Within r2SCAN+DMFT at 600 K with a fixed double counting, paramagnetic, with an assumed rate for phonons, CrMnSi4 (chromium manganese silicide) (P6222) (double counting: fixed, bands: r2scan, kelvin: 600) (remark: with mostly assumed scattering) is found to have a DMFT resistivity at 600 K of 166 micro-ohm cm and a Seebeck coefficient S at T = 600 K from dynamical mean-field theory of -9 μV K⁻¹.